First-principles data

Task: estimate the r2SCAN meta-GGA result for FeTi3 (Immm).
Answer: density 5.48 g/cm³, energy above competing phases 37 meV/atom, cohesive energy 4.76 eV/atom and states at Fermi level 0.87 per eV per atom

Q: What does r2SCAN meta-GGA give for HfReTa (Imma)?
A: The density is 16.39 g/cm³, the energy above competing phases is -40 meV/atom, the cohesive energy is 7.68 eV/atom and the states at Fermi level is 0.39 per eV per atom.

Task: estimate the r2SCAN meta-GGA result for Y2Ni2In (Cmmm).
Answer: density 6.70 g/cm³, energy above competing phases -37 meV/atom, cohesive energy 4.53 eV/atom and states at Fermi level 0.52 per eV per atom

Q: What does r2SCAN+U give for Zn4CoO5 (P3m1)?
A: The density is 5.61 g/cm³ and the energy above competing phases is 2 meV/atom.

Q: What does r2SCAN meta-GGA give for V2GaN (P63/mmc)?
A: The density is 6.59 g/cm³, the energy above competing phases is -6 meV/atom, the cohesive energy is 5.09 eV/atom and the states at Fermi level is 0.68 per eV per atom.

Q: What does r2SCAN+rVV10 give for NaCl-type BaPo?
A: The density is 6.29 g/cm³, the energy above competing phases is -279 meV/atom and the cohesive energy is 4.20 eV/atom.
Experiment gives it a density of 6.3 g/cm³ (halite type).

Task: estimate the r2SCAN meta-GGA result for As2CoNi (P-3m1).
Answer: density 8.07 g/cm³, energy above competing phases 42 meV/atom, cohesive energy 3.99 eV/atom and states at Fermi level 0.57 per eV per atom

Task: estimate the r2SCAN meta-GGA result for Ir2O6Sr (P-31m).
Answer: density 7.46 g/cm³, energy above competing phases 13 meV/atom and cohesive energy 5.08 eV/atom

Q: What does r2SCAN meta-GGA give for CsO4Re (I41/a)?
A: The density is 4.95 g/cm³, the energy above competing phases is -200 meV/atom and the cohesive energy is 5.32 eV/atom.
In the lab, CsO4Re (orthorhombic H0_4, Pnma) shows a density of 4.99 g/cm³.

Task: estimate the r2SCAN+rVV10 result for LaPdSb (P63/mmc).
Answer: density 8.07 g/cm³, energy above competing phases -95 meV/atom, cohesive energy 5.09 eV/atom and states at Fermi level 0.18 per eV per atom

Task: estimate the r2SCAN meta-GGA result for warwickite-type BGaMgO4.
Answer: density 4.27 g/cm³, energy above competing phases -4 meV/atom and cohesive energy 5.71 eV/atom

Task: estimate the r2SCAN meta-GGA result for O8Pb3Sn (P3221).
Answer: density 7.31 g/cm³, energy above competing phases 347 meV/atom and cohesive energy 3.71 eV/atom

Task: estimate the r2SCAN meta-GGA result for V2GaC (P63/mmc).
Answer: density 6.47 g/cm³, energy above competing phases -62 meV/atom, cohesive energy 5.52 eV/atom and states at Fermi level 0.58 per eV per atom
Measurements on it find a density of 6.39 g/cm³ (theoretical density from lattice parameters).

Q: What does r2SCAN+rVV10 give for As4Se8Si (F-43m)?
A: The density is 4.91 g/cm³, the energy above competing phases is 49 meV/atom and the cohesive energy is 3.15 eV/atom.

Q: What does r2SCAN meta-GGA give for Fe2Sc6Tl (Immm)?
A: The density is 5.14 g/cm³, the energy above competing phases is 45 meV/atom, the cohesive energy is 4.09 eV/atom and the states at Fermi level is 0.70 per eV per atom.

Q: What does r2SCAN meta-GGA give for BiSc6Se5 (C2/m)?
A: The density is 5.63 g/cm³, the energy above competing phases is 54 meV/atom, the cohesive energy is 4.87 eV/atom and the states at Fermi level is 0.54 per eV per atom.

Task: estimate the r2SCAN+rVV10 result for Ir2SnSr2 (C2/c).
Answer: density 9.23 g/cm³, energy above competing phases -21 meV/atom, cohesive energy 5.04 eV/atom and states at Fermi level 0.19 per eV per atom

Task: estimate the r2SCAN+rVV10 result for BiPtSe (P213).
Answer: density 11.80 g/cm³, energy above competing phases -32 meV/atom, cohesive energy 4.15 eV/atom and states at Fermi level 0.46 per eV per atom

Task: estimate the r2SCAN meta-GGA result for AgMgNb (P4/nmm).
Answer: density 6.57 g/cm³, energy above competing phases 274 meV/atom, cohesive energy 3.53 eV/atom and states at Fermi level 0.71 per eV per atom

Task: estimate the r2SCAN meta-GGA result for F6LiRu (R-3).
Answer: density 3.74 g/cm³, energy above competing phases -103 meV/atom and cohesive energy 3.98 eV/atom

Q: What does r2SCAN meta-GGA give for wadsleyite-type GeMn2O4?
A: The density is 5.16 g/cm³, the energy above competing phases is 8 meV/atom and the cohesive energy is 5.01 eV/atom.
Experimentally, it has a density of 5.13 g/cm³ (β, modified spinel, single crystal, X-ray density).

Q: What does r2SCAN meta-GGA give for PrCoBN (P4/nmm)?
A: The density is 7.49 g/cm³, the energy above competing phases is 6 meV/atom and the states at Fermi level is 0.25 per eV per atom.

Task: estimate the r2SCAN meta-GGA result for zinc-blende BeSe (F-43m).
Answer: density 4.25 g/cm³, energy above competing phases -939 meV/atom and cohesive energy 4.10 eV/atom
Experiment gives it a density of 4.315 g/cm³ (sphalerite) and a cohesive energy of 725 kJ/mol (heats of formation).

Task: estimate the r2SCAN meta-GGA result for Ag6GeO8S (I41/amd).
Answer: density 6.55 g/cm³, energy above competing phases -15 meV/atom, cohesive energy 3.78 eV/atom and states at Fermi level 0.02 per eV per atom

Task: estimate the r2SCAN meta-GGA result for HfIn3O6 (R-3).
Answer: density 7.56 g/cm³, energy above competing phases 179 meV/atom, cohesive energy 5.26 eV/atom and states at Fermi level 0.13 per eV per atom

Task: estimate the r2SCAN meta-GGA result for CdMg4Se5 (Cmc21).
Answer: density 3.76 g/cm³ and cohesive energy 3.39 eV/atom

Task: estimate the r2SCAN meta-GGA result for Cu5GaPd2 (P4/mmm).
Answer: density 9.84 g/cm³, energy above competing phases 35 meV/atom, cohesive energy 4.03 eV/atom and states at Fermi level 0.20 per eV per atom

Task: estimate the r2SCAN meta-GGA result for rutile-type F2Pd.
Answer: density 5.69 g/cm³, energy above competing phases -92 meV/atom and cohesive energy 3.36 eV/atom
In experiments on it, the density is 5.8 g/cm³ (tetragonal). In experiments on F2Pd (phase not stated), the cohesive energy is 3.46 eV per atom (heats of formation).

Task: estimate the r2SCAN+rVV10 result for Br6CaCs2Tl (Fm-3m).
Answer: density 4.38 g/cm³, energy above competing phases 74 meV/atom and cohesive energy 3.21 eV/atom

Q: What does r2SCAN meta-GGA give for ScMn6Sn4Ge2 (P6/mmm)?
A: The density is 7.34 g/cm³, the energy above competing phases is 13 meV/atom, the cohesive energy is 3.61 eV/atom and the states at Fermi level is 0.55 per eV per atom.

Q: What does r2SCAN meta-GGA give for Cu5GaSc2Zn2 (R-3m) (no spin)?
A: The density is 7.19 g/cm³, the cohesive energy is 3.59 eV/atom and the states at Fermi level is 0.343 per eV per atom.

Task: estimate the r2SCAN meta-GGA result for Ba3In2Pd (C2/c).
Answer: density 5.44 g/cm³, energy above competing phases 42 meV/atom, cohesive energy 3.04 eV/atom and states at Fermi level 0.65 per eV per atom